Calculated properties

compound  space group  system  functional  remark  result
Ta2CrFe3 intermetallic  R-3m  neutral Fe on the Cr site, 24-atom cell, chemical potentials of the pure elements  rMS-RPBEl  doubtful: it includes the strain energy of another functional's geometry  formation energy -0.63 eV
Pd2Au3In  Fddd  Ga substituting for In, 16.7% Ga  r²SCAN+SOC  -  density of states N(E) averaged over approximately E_F ± 0.4 eV 0.331 states/eV per atom
MgZrRh intermetallic  P4/nmm  (100)-oriented surface, 13.0 Å thin film  HSE06  -  calculated energy band gap 0.00 eV
BeLa3AlS7  P63  Bi substituting for S (site 1 of 3), 1 in 28  r²SCAN+rVV10  -  substitutional energy 4.86 eV